formula & symmetry & system & method & result \\
\hline
Cr1 Cu1 Te2 & R$\bar{3}$m, No. 166 & - & TM & net magnetization 0.8 μB/atom \\
Ca2 Cu1 F8 & C2/m, No. 12 & - & r2SCAN meta-GGA & V/N 13 A^3/atom \\
MnTeS2 & R-3m & -1% biaxial strain in the (0001) plane & DFT-LDA & E(ε) − E(0) 1.980 meV per atom; average in-plane stress (tensile positive) -1.804 GPa \\
C$_{14}$H$_{12}$O$_8$S$_4$ & P$\bar{1}$, No. 2 & 4.5 GPa & DFT-LDA & conduction-band effective mass 4.24 m0 \\
Mg2Cd3SeSTe3 & C2221 & - & PET-OMAD-S+D3(BJ) (machine-learned potential) & formation energy from the elements -0.6 eV/atom \\
Li4NCl & R-3m & - & PET-OMat-S+D3(BJ) (machine-learned potential) & V/N 12 A^3/atom \\
K2 Se1 Sn1 Te1 & P2$_1$/m, No. 11 & - & DFT (PBEsol) & V/N 38 A^3/atom \\
GaVO4 & Cmcm & +1.5% uniaxial strain along [100], other dimensions held & HSE06 hybrid DFT & calculated E$_g$^dir 4.909 eV; E(ε) − E(0) 2.101 meV per atom; applied uniaxial stress (σ > 0 for tension) 4.124 GPa \\